DFT results

At the transition-state theory on HSE06-D3(BJ)//r2SCAN+rVV10 level, the reaction [C2H2N3]* + MoO2Cl2 → Cl* + [C2H2N3]MoO2Cl at a full inhibitor layer of 1,2,4-triazole (bound by triazole + OH* → C2H2N3* + H2O; 3.4 per nm²), less one molecule per cell, on a-SiO2 slab with 4.1 surface OH per nm² (1.45 nm² cell, gas at 10 Pa) (remark: not checked against measurements; one patch of a glass that a learned potential made; the slab has a lower form; with estimated vibrations) shows a log10 of the first-order rate constant for reaction of the adsorbed species, in s⁻¹, at 400 °C of 4.7.